r2SCAN gives orthorhombic ordered In0.5Al0.5P0.5As0.5 (space group Pmm2) ((001) in-plane biaxial strain of +1%) a maximum distance from P to its first-shell neighbors of 2.561 Å and a perpendicular strain ε⊥ along the (001) normal of -1.052 %.
r2SCAN gives monoclinic RuPSe (space group P21/c) ((001) in-plane biaxial strain of +1.5%) a maximum distance from P to its first-shell neighbors of 2.427 Å and a perpendicular strain ε⊥ along the (001) normal of -0.608 %.
HSE06 predicts that AlB2P2As (space group Imm2) (+0.5% biaxial strain in the (100) plane) has a maximum distance from P to its first-shell neighbors of 2.048 Å and a perpendicular strain ε⊥ along the (100) normal of -0.182 %.
HSE06 predicts that In2Al2NP3 (space group Pmm2) (+1.5% uniaxial strain along [010]) has a maximum distance from P to its first-shell neighbors of 2.521 Å and a ⟨ε⊥⟩ of -0.417 %.
r2SCAN gives orthorhombic ordered In0.25Al0.75P0.5As0.5 (space group Amm2) (+2.4% [100] uniaxial strain) a maximum distance from P to its first-shell neighbors of 2.540 Å and a ⟨ε⊥⟩ of -0.613 %.
r2SCAN gives triclinic OsSi4P4 (space group P1) (-1.5% [010] uniaxial strain) a maximum distance from P to its first-shell neighbors of 2.440 Å and a ⟨ε⊥⟩ of 0.338 %.
r2SCAN gives orthorhombic B4PAsSb2 (space group Pmm2) (under 6 GPa) a maximum distance from P to its first-shell neighbors of 2.025 Å and a volumetric strain of -4.281 %.
r2SCAN gives orthorhombic ordered In0.25Al0.75P0.75As0.25 (space group Pmm2) a maximum distance from P to its first-shell neighbors of 2.533 Å.